Relaxed structures from a DFT study of interstitial H in amorphous In-Ga-Mg oxide (In:Ga:Mg = 1:1:1)

They can include metastable forms and reference structures, such as a clean host or a free molecule. Learned potentials proposed many of the starting structures, and made any amorphous part.

A periodic cell (Ga22HIn22Mg22O88, charge +1), relaxed in r2SCAN:
155
Lattice="12.5103 0 0 0 12.5103 0 0 0 12.5103" pbc="T T T"
O 7.01 7.215 0.107
O 2.536 12.211 0.108
Ga 11.97 3.033 0.338
O 12.411 4.797 0.251
O 2.25 2.927 0.379
O 10.123 2.854 0.392
O 10.213 8.665 0.539
Ga 9.09 10.197 0.577
Mg 6.782 2.163 0.665
O 7.221 4.228 0.716
O 5.76 0.338 0.808
Mg 9.338 1.077 0.995
In 2.907 8.01 1.129
O 9.885 11.743 1.133
O 0.542 7.933 1.171
In 5.818 10.743 1.232
O 4.968 8.654 1.268
O 5.029 2.881 1.403
O 9.743 6.067 1.364
O 7.613 9.84 1.66
O 0.022 2.043 1.847
In 9.142 4.169 1.877
Mg 0.338 6.009 1.855
Mg 6.765 7.948 1.942
O 2.448 6.257 2.021
Mg 1.706 11.898 2.046
O 8.118 2.099 2.125
O 2.454 9.811 2.083
Mg 1.79 2.777 2.276
In 5.986 4.68 2.326
O 0.094 10.934 2.307
In 4.615 1.038 2.377
Mg 10.163 7.706 2.485
Ga 10.915 11.315 2.606
Mg 0.575 9.105 2.85
O 2.654 1.123 2.903
O 4.853 11.402 2.997
O 5.92 6.624 3.149
O 8.338 7.84 3.279
O 10.57 3.493 3.397
O 11.811 6.98 3.415
O 10.306 9.751 3.446
Ga 11.627 1.99 3.468
O 1.461 4.285 3.523
O 7.752 4.536 3.546
Ga 3.47 10.257 3.535
O 10.679 0.396 3.579
O 4.384 4.378 3.624
Ga 2.883 5.474 3.588
Ga 7.601 1.681 3.79
O 7.773 12.31 3.802
O 5.74 1.832 4.038
Ga 7.816 6.306 4.151
Mg 8.287 9.652 4.152
O 2.154 11.428 4.203
Mg 6.114 11.704 4.568
O 3.918 8.991 4.71
Ga 4.887 3.226 4.947
O 0.835 9.083 4.861
O 0.145 1.98 5.032
In 2.82 0.676 5.119
O 3.094 6.404 5.149
Ga 11.321 6.469 5.108
In 5.111 7.252 5.067
O 8.646 2.115 5.231
O 9.466 5.974 5.162
In 9.349 12.455 5.166
In 9.801 3.906 5.286
Mg 11.163 9.512 5.268
O 6.594 9.975 5.283
O 3.209 2.635 5.539
In 1.121 3.777 5.532
O 6.964 6.736 5.719
Ga 1.199 10.785 5.702
O 4.564 12.116 5.702
O 11.863 4.865 5.914
O 9.324 10.464 5.922
In 2.298 8.103 6.143
O 11.971 11.047 6.218
O 11.146 7.865 6.307
Mg 4.679 9.971 6.34
O 5.517 3.839 6.514
O 1.549 0.097 6.711
O 7.287 0.217 6.742
Mg 12.259 1.032 6.759
O 2.582 10.121 6.846
O 10.295 0.59 6.918
Mg 8.609 6.821 6.867
Mg 7.556 10.429 7.023
O 4.584 8.011 7.058
Ga 5.507 0.172 7.228
O 9.583 3.605 7.338
O 2.162 4.256 7.274
Mg 3.8 3.182 7.454
In 8.611 1.743 7.558
In 10.489 11.135 7.732
O 7.961 8.514 7.805
O 1.288 7.398 7.902
O 5.599 10.882 7.861
O 4.385 1.346 8.058
Ga 6.442 4.192 8.097
O 9.999 6.141 8.145
O 7.325 5.789 8.239
O 12.012 2.459 8.265
Ga 11.069 4.155 8.326
Ga 1.591 5.567 8.322
In 11.606 7.455 8.338
In 6.12 7.623 8.381
In 2.313 11.566 8.387
O 7.119 2.596 8.743
O 8.627 11.13 8.73
O 12.402 5.353 8.94
O 10.968 9.418 9.04
H 2.711 1.316 9.13
O 4.782 4.019 9.077
O 11.859 12.064 9.26
O 1.877 0.941 9.476
Mg 5.428 1.949 9.613
Ga 8.863 5.734 9.565
O 1.455 9.947 9.569
O 9.674 1.406 9.704
Ga 11.584 1.375 9.69
In 8.662 9.183 9.707
Ga 5.476 10.855 9.719
O 2.51 5.972 9.865
O 6.349 9.218 9.931
O 3.687 11.418 9.937
Mg 1.771 7.863 10.022
Ga 12.224 10.411 10.037
O 6.175 0.048 10.159
O 10.414 4.396 10.16
Ga 4.186 5.382 10.179
O 5.411 6.752 10.219
In 8.259 12.394 10.428
O 9.085 7.314 10.525
O 7.808 4.643 10.619
O 12.377 7.478 10.784
Mg 12.005 5.485 10.949
In 9.033 3.034 11.001
O 4.173 1.906 11.197
O 12.36 1.893 11.338
O 8.619 10.534 11.361
In 1.903 1.39 11.521
In 2.496 10.456 11.48
Mg 4.698 0.037 11.644
O 3.021 8.425 11.562
In 5.429 8.365 11.663
Mg 6.552 5.463 11.815
O 0.084 10.235 11.812
O 5.004 10.548 11.834
O 8.084 1.371 11.927
O 4.599 4.895 11.921
Ga 12.007 8.547 12.314
Ga 3.982 3.284 12.449
Mg 8.978 7.103 12.441

A periodic cell (Ga22HIn22Mg22O88, charge +1), relaxed in HSE06:
155
Lattice="12.5103 0 0 0 12.5103 0 0 0 12.5103" pbc="T T T"
O 6.982 7.197 0.104
O 2.509 12.186 0.091
O 12.411 4.793 0.246
Ga 11.968 3.03 0.348
O 2.26 2.901 0.375
O 10.122 2.851 0.403
O 10.205 8.664 0.542
Ga 9.091 10.204 0.565
Mg 6.783 2.163 0.677
O 7.21 4.22 0.719
O 5.751 0.332 0.814
Mg 9.322 1.075 1.003
In 2.892 8.026 1.125
O 0.542 7.95 1.17
O 4.951 8.65 1.245
In 5.796 10.736 1.218
O 9.871 11.742 1.16
O 5.025 2.879 1.4
O 9.714 6.062 1.361
O 7.585 9.827 1.581
Mg 0.34 6.031 1.829
O 0.019 2.057 1.865
In 9.133 4.168 1.884
Mg 6.755 7.952 1.933
O 2.436 6.281 2.021
Mg 1.711 11.874 2.039
O 8.116 2.103 2.135
O 2.454 9.806 2.105
Mg 1.799 2.757 2.275
In 5.985 4.688 2.32
O 0.089 10.94 2.331
In 4.63 1.042 2.385
Mg 10.151 7.705 2.467
Ga 10.908 11.315 2.627
O 2.673 1.104 2.9
Mg 0.572 9.109 2.854
O 4.857 11.39 2.987
O 5.918 6.632 3.142
O 8.334 7.846 3.277
O 10.545 3.477 3.403
O 11.798 6.987 3.384
Ga 11.614 1.985 3.478
O 1.495 4.268 3.522
O 7.736 4.548 3.523
O 10.308 9.752 3.469
Ga 3.474 10.258 3.546
O 10.681 0.386 3.612
O 4.388 4.4 3.615
Ga 2.883 5.486 3.574
Ga 7.601 1.72 3.812
O 7.765 12.356 3.83
O 5.74 1.873 4.025
Ga 7.816 6.305 4.142
Mg 8.328 9.602 4.237
O 2.168 11.429 4.219
Mg 6.127 11.667 4.54
O 3.949 9.003 4.717
Ga 4.867 3.243 4.937
O 0.855 9.08 4.865
In 2.846 0.662 5.129
O 0.112 2.003 5.054
O 3.103 6.432 5.125
Ga 11.308 6.478 5.071
In 5.114 7.252 5.061
O 9.458 5.963 5.16
In 9.33 12.469 5.185
O 8.65 2.152 5.251
In 9.854 3.912 5.308
Mg 11.184 9.521 5.273
O 6.628 9.975 5.296
O 3.205 2.621 5.529
In 1.119 3.777 5.512
O 6.965 6.745 5.702
Ga 1.209 10.781 5.705
O 4.599 12.124 5.685
O 11.878 4.883 5.845
O 9.337 10.477 5.934
In 2.315 8.109 6.144
O 11.991 11.03 6.246
O 11.146 7.862 6.275
Mg 4.703 9.965 6.345
O 5.485 3.865 6.503
O 1.56 0.095 6.711
O 7.32 0.235 6.773
Mg 12.263 1.034 6.77
O 2.593 10.12 6.846
O 10.296 0.591 6.924
Mg 8.585 6.814 6.872
Mg 7.568 10.441 7.039
O 4.599 8.011 7.054
Ga 5.533 0.179 7.213
O 2.144 4.256 7.254
Mg 3.787 3.179 7.444
O 9.64 3.601 7.351
In 8.624 1.767 7.56
In 10.494 11.138 7.733
O 7.945 8.516 7.815
O 1.276 7.389 7.881
O 5.62 10.892 7.852
O 4.405 1.349 8.039
Ga 6.411 4.202 8.081
O 7.298 5.793 8.246
O 9.97 6.18 8.162
O 12.027 2.426 8.312
Ga 1.579 5.564 8.31
In 11.598 7.447 8.289
Ga 11.087 4.097 8.395
In 6.113 7.635 8.391
In 2.31 11.555 8.382
O 7.113 2.616 8.714
O 8.645 11.124 8.736
O 12.387 5.353 8.924
O 10.98 9.4 9.015
O 4.763 4.026 9.066
H 2.729 1.294 9.153
O 11.839 12.046 9.277
O 1.899 0.918 9.492
Mg 5.433 1.95 9.596
Ga 8.847 5.754 9.568
O 1.456 9.952 9.57
Ga 11.575 1.342 9.723
O 9.668 1.414 9.725
In 8.667 9.186 9.702
Ga 5.485 10.859 9.706
O 2.495 5.968 9.851
O 6.346 9.225 9.942
O 3.698 11.402 9.905
Mg 1.749 7.85 10.04
Ga 12.217 10.388 10.031
O 6.19 0.043 10.157
O 10.424 4.389 10.184
Ga 4.171 5.385 10.172
O 5.375 6.771 10.207
In 8.268 12.397 10.428
O 9.047 7.328 10.538
O 7.827 4.646 10.628
O 12.374 7.469 10.802
In 9.037 3.04 11.027
Mg 12.003 5.493 10.951
O 4.182 1.895 11.186
O 8.669 10.55 11.341
O 12.362 1.872 11.36
In 2.521 10.456 11.448
In 1.9 1.371 11.528
Mg 4.724 0.042 11.636
O 3.002 8.431 11.566
In 5.428 8.361 11.66
Mg 6.549 5.443 11.817
O 0.062 10.222 11.798
O 4.983 10.552 11.828
O 8.082 1.375 11.93
O 4.597 4.874 11.897
Ga 11.998 8.547 12.317
Ga 3.988 3.266 12.439
Mg 8.951 7.105 12.448

A periodic cell (Ga22HIn22Mg22O88, charge -1), relaxed in r2SCAN:
155
Lattice="12.5103 0 0 0 12.5103 0 0 0 12.5103" pbc="T T T"
O 7.036 7.362 0.093
O 2.649 12.271 0.1
O 12.361 4.878 0.169
Ga 12.013 3.095 0.282
O 10.161 2.936 0.367
O 2.298 2.978 0.361
Ga 9.11 10.387 0.376
O 10.164 8.784 0.486
Mg 6.865 2.236 0.588
O 5.917 0.439 0.778
O 7.26 4.343 0.765
O 4.562 7.762 0.943
In 2.549 7.854 0.939
Mg 9.406 1.154 0.986
O 10.028 11.844 1.041
O 0.321 8 1.127
In 6.638 10.964 1.058
O 5.091 2.898 1.363
O 9.783 6.194 1.406
O 0.048 2.144 1.817
In 9.2 4.249 1.824
Mg 0.079 6.05 1.811
Mg 6.223 7.824 1.819
O 2.104 6.16 2.011
O 2.413 9.67 1.998
O 0.28 11.277 2.029
Mg 1.93 12.091 2.013
O 8.142 2.151 2.104
Mg 1.823 2.86 2.276
In 4.736 1.014 2.366
In 6.027 4.576 2.414
Mg 10.31 7.885 2.518
Ga 11.095 11.412 2.469
Mg 0.525 9.412 2.744
O 6.591 9.547 2.741
O 4.746 11.414 2.721
O 2.76 1.24 2.882
H 7.497 9.207 2.969
O 6.103 6.558 3.236
O 11.018 9.702 3.242
Ga 11.614 1.989 3.412
O 10.584 3.517 3.37
Ga 3.48 10.204 3.355
O 10.614 0.402 3.51
O 11.753 6.791 3.469
O 4.301 4.512 3.584
O 7.875 4.577 3.578
Ga 2.713 5.528 3.579
O 8.628 8.046 3.556
Ga 7.507 1.685 3.732
O 1.461 4.192 3.691
O 7.562 12.331 3.701
O 5.716 2.119 3.935
Ga 7.941 6.396 4.054
O 2.214 11.427 4.115
Mg 6.108 11.115 4.171
O 4.038 9.081 4.649
O 0.927 9.156 4.836
O 0.128 1.902 4.95
Ga 4.761 3.361 4.934
In 2.943 0.657 5.019
In 5.13 7.283 5.048
In 9.18 12.36 5.035
O 3.108 6.51 5.077
O 8.555 2.06 5.169
In 9.619 3.847 5.175
O 9.455 5.929 5.244
Ga 11.308 6.369 5.162
Mg 11.342 9.504 5.185
Mg 8.099 8.878 5.331
O 4.724 12.114 5.475
O 3.197 2.606 5.578
In 1.06 3.64 5.646
O 7.114 7.04 5.631
O 6.537 9.943 5.62
Ga 1.308 10.852 5.7
O 9.378 10.373 5.828
O 11.83 4.791 6.089
In 2.334 8.181 6.112
O 12.045 11.131 6.149
O 11.246 7.856 6.255
Mg 4.664 10.013 6.377
O 5.441 3.955 6.491
O 1.648 0.145 6.633
Mg 12.213 0.839 6.557
O 10.237 0.543 6.713
O 7.362 0.211 6.773
Mg 8.566 6.581 6.937
O 2.669 10.203 6.861
Ga 5.545 0.211 7.024
O 4.598 7.994 7.037
Mg 7.425 10.685 7.183
O 9.527 3.636 7.259
O 2.204 4.288 7.266
Mg 3.761 3.11 7.487
In 8.68 1.736 7.572
In 10.453 11.13 7.597
O 8.034 8.486 7.698
O 1.337 7.448 7.862
O 5.495 11.004 7.903
O 4.371 1.237 7.983
O 12.067 2.458 8.038
Ga 6.381 4.164 8.097
Ga 11.13 4.19 8.095
O 10.017 6.155 8.148
O 7.28 5.759 8.225
Ga 1.645 5.616 8.296
In 11.637 7.464 8.289
In 6.157 7.662 8.364
In 2.505 11.827 8.41
O 8.616 11.125 8.64
O 7.04 2.554 8.653
O 12.444 5.373 8.866
O 10.987 9.417 8.896
O 4.73 3.987 9.066
O 11.649 12.083 9.137
O 1.447 10.103 9.448
Ga 12.13 1.358 9.524
O 9.655 1.458 9.531
O 1.493 0.771 9.595
Mg 5.417 1.81 9.585
Ga 8.949 5.704 9.616
In 8.767 9.18 9.614
O 2.533 6.045 9.847
Ga 5.523 10.902 9.765
Mg 1.758 7.992 9.882
O 6.402 9.253 9.878
Ga 12.198 10.5 9.88
O 10.457 4.419 10.043
Ga 4.197 5.393 10.149
O 3.742 11.445 10.093
O 6.271 0.03 10.242
O 5.409 6.784 10.168
In 8.403 12.446 10.342
O 9.099 7.322 10.53
O 7.859 4.633 10.649
O 12.345 7.523 10.677
Mg 12.018 5.507 10.846
In 9.163 3.005 10.898
O 9.192 10.643 11.082
O 4.202 1.858 11.198
O 12.427 2.059 11.271
O 2.841 8.568 11.441
In 1.992 1.442 11.466
In 2.272 10.557 11.462
In 5.298 8.391 11.614
O 0.022 10.28 11.675
O 4.671 4.865 11.846
Mg 6.592 5.544 11.828
Mg 4.692 12.452 11.775
O 8.196 1.403 11.896
O 5.244 10.483 12.02
Ga 11.895 8.612 12.184
Ga 4.038 3.281 12.42
Mg 8.968 7.239 12.488

A periodic cell (Ga22HIn22Mg22O88, charge -1), relaxed in HSE06:
155
Lattice="12.5103 0 0 0 12.5103 0 0 0 12.5103" pbc="T T T"
O 7.016 7.345 0.098
O 2.659 12.231 0.085
O 12.371 4.875 0.166
Ga 12.012 3.095 0.284
O 10.161 2.935 0.361
O 2.329 2.965 0.371
Ga 9.139 10.402 0.364
O 10.168 8.788 0.478
Mg 6.87 2.219 0.617
O 7.255 4.321 0.746
O 5.909 0.422 0.795
O 4.563 7.817 0.925
In 2.559 7.906 0.948
Mg 9.403 1.156 0.99
In 6.667 10.966 1.029
O 10.046 11.853 1.048
O 0.339 8.021 1.121
O 5.102 2.89 1.374
O 9.754 6.19 1.393
O 0.05 2.154 1.819
In 9.194 4.251 1.832
Mg 0.115 6.071 1.793
Mg 6.211 7.842 1.821
O 2.125 6.214 2.012
O 2.422 9.69 2.043
O 0.295 11.28 2.043
Mg 1.975 12.024 2.009
O 8.154 2.153 2.119
Mg 1.84 2.82 2.271
In 4.759 1.012 2.392
In 6.034 4.6 2.392
Mg 10.302 7.886 2.504
Ga 11.111 11.418 2.474
O 6.616 9.571 2.718
Mg 0.525 9.413 2.761
O 4.746 11.423 2.758
O 2.777 1.202 2.879
H 7.514 9.225 2.946
O 6.081 6.578 3.23
O 11.024 9.71 3.246
Ga 11.616 1.986 3.406
O 10.569 3.497 3.363
O 11.747 6.807 3.424
Ga 3.494 10.214 3.399
O 10.636 0.393 3.529
O 7.846 4.6 3.525
O 1.503 4.188 3.646
O 4.318 4.518 3.562
Ga 2.74 5.536 3.551
O 8.63 8.039 3.556
O 7.582 12.386 3.746
Ga 7.541 1.745 3.77
O 5.732 2.122 3.949
Ga 7.939 6.39 4.05
Mg 6.134 11.153 4.176
O 2.213 11.419 4.151
O 4.041 9.066 4.666
Ga 4.752 3.365 4.913
O 0.926 9.148 4.865
In 2.944 0.645 5.032
O 0.099 1.932 4.97
In 5.131 7.275 5.049
In 9.196 12.379 5.047
Ga 11.29 6.388 5.108
O 3.111 6.512 5.064
O 8.594 2.123 5.202
In 9.788 3.843 5.246
O 9.443 5.899 5.236
Mg 11.329 9.517 5.19
Mg 8.097 8.885 5.319
O 3.191 2.6 5.549
O 4.722 12.123 5.483
In 1.068 3.67 5.587
O 7.113 7.047 5.618
O 6.545 9.959 5.608
Ga 1.304 10.84 5.721
O 9.379 10.392 5.828
O 11.833 4.795 5.954
In 2.345 8.173 6.114
O 11.214 7.85 6.224
O 12.045 11.127 6.175
Mg 4.678 10.006 6.373
O 5.389 3.994 6.471
O 1.649 0.136 6.65
Mg 12.213 0.841 6.564
O 10.236 0.552 6.726
O 7.359 0.225 6.777
Mg 8.555 6.583 6.93
O 2.676 10.191 6.868
Ga 5.545 0.214 7.026
O 4.604 7.987 7.03
O 2.16 4.271 7.247
Mg 7.431 10.694 7.171
O 9.604 3.616 7.311
Mg 3.739 3.116 7.463
In 8.651 1.754 7.567
In 10.442 11.147 7.603
O 8.015 8.488 7.697
O 1.308 7.421 7.845
O 5.501 11.008 7.897
O 4.361 1.243 7.968
O 12.092 2.41 8.119
Ga 6.328 4.187 8.071
O 7.25 5.766 8.213
O 9.978 6.195 8.179
In 11.614 7.453 8.241
Ga 11.131 4.074 8.265
Ga 1.617 5.596 8.289
In 6.15 7.667 8.36
In 2.52 11.799 8.402
O 6.987 2.578 8.596
O 8.614 11.116 8.637
O 12.413 5.351 8.857
O 10.983 9.406 8.872
O 4.687 4.009 9.048
O 11.627 12.077 9.173
O 1.433 10.092 9.427
O 9.534 1.474 9.526
Ga 12.232 1.296 9.568
Mg 5.401 1.81 9.567
Ga 8.923 5.727 9.621
In 8.758 9.178 9.6
O 1.538 0.7 9.654
O 2.501 6.03 9.837
Ga 5.53 10.896 9.757
Mg 1.728 7.97 9.892
O 6.399 9.247 9.866
Ga 12.186 10.475 9.862
O 10.454 4.407 10.091
Ga 4.173 5.403 10.148
O 3.748 11.411 10.075
O 6.263 0.031 10.229
O 5.367 6.804 10.152
In 8.379 12.441 10.343
O 9.054 7.337 10.544
O 7.855 4.631 10.633
O 12.33 7.518 10.682
In 9.126 3 10.92
Mg 12.013 5.524 10.86
O 9.171 10.644 11.069
O 4.211 1.848 11.201
O 12.471 2.037 11.296
O 2.802 8.577 11.445
In 2.254 10.557 11.415
In 2.024 1.424 11.508
In 5.322 8.391 11.606
O 0.018 10.27 11.651
O 4.673 4.856 11.83
Mg 6.594 5.526 11.827
Mg 4.706 12.437 11.774
O 8.188 1.39 11.917
O 5.286 10.481 11.999
Ga 11.901 8.611 12.186
Ga 4.065 3.272 12.424
Mg 8.949 7.25 12.495

A periodic cell (Ga22HIn22Mg22O88, charge -1), relaxed in r2SCAN:
155
Lattice="12.5103 0 0 0 12.5103 0 0 0 12.5103" pbc="T T T"
O 7.031 7.093 0.154
O 2.533 12.21 0.167
O 12.414 4.82 0.26
O 2.255 2.889 0.388
O 10.13 2.859 0.414
Ga 11.979 3.051 0.354
Ga 9.189 10.232 0.519
Mg 6.813 2.168 0.639
O 10.244 8.651 0.557
O 7.239 4.202 0.68
O 5.79 0.354 0.793
Mg 9.342 1.068 0.993
In 2.923 8.025 1.097
In 5.824 10.739 1.15
O 0.516 7.939 1.203
O 4.992 8.657 1.176
O 9.876 11.753 1.264
O 5.052 2.879 1.389
O 9.783 6.058 1.409
O 7.627 9.813 1.43
O 0.003 2.041 1.872
In 9.134 4.165 1.872
Mg 0.331 6.022 1.852
Mg 6.784 7.968 1.889
O 2.447 6.261 1.964
Mg 1.702 11.906 2.042
O 8.13 2.109 2.124
O 2.438 9.79 2.103
In 5.974 4.736 2.242
Mg 1.78 2.76 2.279
In 4.646 1.04 2.364
O 0.092 10.957 2.383
Mg 10.2 7.726 2.484
Ga 10.909 11.316 2.713
O 2.687 1.133 2.906
Mg 0.583 9.109 2.87
O 4.863 11.374 2.926
O 5.915 6.666 3.109
O 8.351 7.856 3.248
O 10.547 3.498 3.405
O 11.834 6.991 3.434
Ga 11.584 1.983 3.476
O 1.446 4.296 3.492
O 7.712 4.564 3.504
Ga 2.854 5.498 3.541
O 10.353 9.709 3.516
Ga 3.466 10.271 3.52
O 4.379 4.441 3.571
O 10.665 0.382 3.698
Ga 7.578 1.754 3.797
O 7.718 12.379 3.782
O 5.721 1.92 4.018
Ga 7.825 6.318 4.122
O 2.183 11.453 4.21
Mg 8.391 9.517 4.336
Mg 6.131 11.572 4.461
O 3.958 9.041 4.704
Ga 4.861 3.306 4.914
O 0.876 9.124 4.896
O 0.129 2.017 5.007
In 5.091 7.244 5.01
In 2.899 0.695 5.104
O 3.047 6.449 5.081
Ga 11.315 6.484 5.116
O 8.611 2.186 5.244
O 9.454 5.988 5.168
In 9.21 12.465 5.224
In 9.828 3.921 5.314
Mg 11.263 9.531 5.312
O 6.658 9.935 5.302
O 3.19 2.678 5.496
In 1.123 3.789 5.513
O 4.651 12.123 5.604
O 6.972 6.802 5.669
Ga 1.253 10.829 5.741
O 11.868 4.875 5.889
O 9.343 10.424 5.954
In 2.346 8.148 6.18
O 11.193 7.874 6.31
O 12.022 11.081 6.277
Mg 4.671 9.982 6.367
O 5.443 3.934 6.49
O 1.573 0.176 6.66
O 7.412 0.213 6.734
Mg 12.23 0.993 6.656
O 10.295 0.577 6.879
Mg 8.517 6.803 6.916
O 2.626 10.209 6.896
O 4.524 7.947 6.961
Ga 5.609 0.203 7.12
Mg 7.547 10.388 7.09
O 2.164 4.284 7.253
Mg 3.764 3.151 7.443
O 9.636 3.626 7.365
In 8.694 1.762 7.643
In 10.459 11.128 7.744
O 5.642 10.948 7.805
O 4.424 1.317 7.921
O 1.301 7.419 7.904
O 7.837 8.491 7.947
Ga 6.404 4.179 8.076
O 9.966 6.182 8.128
O 12.057 2.416 8.196
O 7.29 5.766 8.215
Ga 1.626 5.596 8.32
In 11.613 7.425 8.344
Ga 11.14 4.068 8.365
In 5.979 7.605 8.413
In 2.281 11.785 8.429
O 7.049 2.557 8.644
O 8.592 11.043 8.715
O 12.429 5.345 8.926
O 10.978 9.358 9.03
O 4.748 3.973 9.07
O 11.613 11.973 9.323
Mg 5.382 1.886 9.542
O 1.372 0.771 9.617
O 9.673 1.415 9.626
Ga 8.899 5.687 9.563
O 5.026 9.066 9.614
O 1.469 10.021 9.556
Ga 5.285 10.874 9.638
Ga 11.989 1.276 9.66
O 2.589 6.027 9.825
In 8.794 9.124 9.795
Mg 1.831 7.935 9.986
Ga 12.215 10.398 10.048
O 3.625 11.704 9.988
O 6.2 12.502 10.128
O 10.471 4.38 10.152
Ga 4.221 5.35 10.194
O 5.584 6.583 10.271
In 8.318 12.385 10.367
O 7.855 4.544 10.568
O 9.262 7.2 10.581
O 12.431 7.476 10.773
H 7.215 9.088 10.843
In 9.13 2.966 10.979
Mg 12 5.511 10.954
O 4.175 1.906 11.174
O 9.146 10.687 11.279
O 12.363 1.97 11.385
In 2.527 10.501 11.449
In 1.936 1.356 11.485
Mg 4.745 0.063 11.621
In 5.532 8.378 11.565
O 2.92 8.459 11.592
Mg 6.591 5.415 11.749
O 0.084 10.226 11.82
O 4.972 10.594 11.787
O 8.118 1.336 11.923
O 4.595 4.868 11.943
Ga 12.037 8.536 12.306
Ga 3.978 3.257 12.451
Mg 8.992 7.075 12.484

A periodic cell (Ga22HIn22Mg22O88, charge -1), relaxed in HSE06:
155
Lattice="12.5103 0 0 0 12.5103 0 0 0 12.5103" pbc="T T T"
O 12.415 4.812 0.247
O 7.024 7.08 0.156
O 2.505 12.168 0.165
O 10.134 2.848 0.406
O 2.286 2.869 0.405
Ga 11.981 3.044 0.353
Ga 9.173 10.234 0.517
O 10.22 8.65 0.561
Mg 6.822 2.168 0.661
O 7.234 4.201 0.685
O 5.787 0.347 0.81
Mg 9.33 1.063 1
In 2.91 8.037 1.088
O 4.983 8.644 1.143
O 0.504 7.954 1.192
In 5.8 10.731 1.151
O 9.865 11.746 1.275
O 5.063 2.874 1.397
O 9.778 6.049 1.402
O 7.6 9.816 1.407
Mg 0.325 6.045 1.817
O 0.003 2.057 1.882
In 9.136 4.162 1.87
Mg 6.777 7.967 1.884
O 2.427 6.289 1.97
Mg 1.707 11.861 2.041
O 8.138 2.115 2.137
O 2.443 9.771 2.134
In 5.984 4.742 2.246
Mg 1.789 2.738 2.289
In 4.659 1.04 2.377
O 0.09 10.944 2.408
Mg 10.191 7.727 2.468
Ga 10.906 11.313 2.717
O 2.704 1.108 2.908
Mg 0.575 9.091 2.882
O 4.865 11.361 2.928
O 5.912 6.671 3.107
O 8.35 7.86 3.243
O 10.528 3.485 3.408
O 11.828 7.01 3.409
Ga 11.575 1.98 3.478
O 1.48 4.278 3.497
O 7.712 4.581 3.484
Ga 2.854 5.508 3.529
O 10.347 9.716 3.531
Ga 3.47 10.269 3.541
O 4.38 4.454 3.555
O 10.665 0.376 3.707
Ga 7.583 1.782 3.815
O 7.713 12.413 3.808
O 5.723 1.946 4.014
Ga 7.831 6.322 4.117
O 2.19 11.447 4.23
Mg 8.408 9.504 4.356
Mg 6.143 11.56 4.455
O 3.984 9.046 4.717
Ga 4.836 3.315 4.901
O 0.89 9.114 4.913
O 0.106 2.028 5.019
In 5.095 7.242 5.009
In 2.908 0.68 5.115
O 3.061 6.47 5.062
Ga 11.307 6.498 5.085
O 9.451 5.983 5.165
In 9.205 12.476 5.233
O 8.615 2.218 5.258
In 9.866 3.93 5.326
Mg 11.259 9.547 5.322
O 6.683 9.941 5.304
O 3.18 2.662 5.484
In 1.116 3.788 5.496
O 4.667 12.132 5.591
O 6.973 6.81 5.655
Ga 1.257 10.817 5.749
O 11.881 4.894 5.823
O 9.353 10.442 5.961
In 2.361 8.144 6.189
O 11.19 7.876 6.287
O 12.032 11.081 6.293
Mg 4.689 9.974 6.369
O 5.396 3.974 6.469
Mg 12.227 0.974 6.648
O 1.581 0.168 6.67
O 7.423 0.23 6.744
O 10.29 0.585 6.878
Mg 8.492 6.806 6.921
O 2.633 10.201 6.901
O 4.532 7.942 6.965
Ga 5.621 0.21 7.106
Mg 7.56 10.39 7.091
O 2.137 4.282 7.239
Mg 3.746 3.156 7.428
O 9.693 3.619 7.368
In 8.681 1.786 7.638
O 5.653 10.956 7.79
In 10.459 11.152 7.751
O 4.435 1.327 7.897
O 1.286 7.409 7.894
Ga 6.359 4.199 8.049
O 7.819 8.495 7.959
O 9.931 6.23 8.142
O 12.084 2.378 8.228
O 7.262 5.771 8.215
Ga 1.606 5.589 8.316
In 11.598 7.426 8.307
Ga 11.156 4.002 8.425
In 5.973 7.609 8.423
In 2.293 11.765 8.425
O 7.016 2.588 8.594
O 8.606 11.029 8.72
O 12.406 5.336 8.911
O 10.989 9.363 9.01
O 4.716 3.987 9.057
O 11.632 11.988 9.327
Mg 5.374 1.9 9.518
O 1.45 0.756 9.648
O 9.559 1.424 9.604
Ga 8.886 5.699 9.565
O 5.067 9.077 9.632
O 1.473 10.033 9.571
Ga 5.308 10.879 9.617
Ga 12.12 1.247 9.676
O 2.566 6.02 9.821
In 8.8 9.125 9.789
Mg 1.788 7.92 10.011
Ga 12.213 10.396 10.044
O 3.653 11.695 9.958
O 6.216 12.498 10.116
O 10.472 4.363 10.17
Ga 4.202 5.354 10.195
O 5.56 6.589 10.272
In 8.317 12.384 10.368
O 7.866 4.548 10.573
O 9.233 7.21 10.59
O 12.408 7.468 10.781
H 7.23 9.101 10.869
In 9.11 2.956 10.984
Mg 11.985 5.515 10.952
O 4.194 1.895 11.179
O 9.122 10.688 11.279
O 12.408 1.953 11.398
In 2.591 10.5 11.418
In 1.973 1.334 11.529
Mg 4.808 0.07 11.605
In 5.574 8.375 11.566
O 2.882 8.464 11.593
Mg 6.586 5.405 11.746
O 0.02 10.224 11.811
O 4.957 10.606 11.796
O 8.111 1.331 11.94
O 4.593 4.852 11.928
Ga 12.014 8.542 12.305
Ga 4 3.244 12.456
Mg 8.98 7.072 12.489
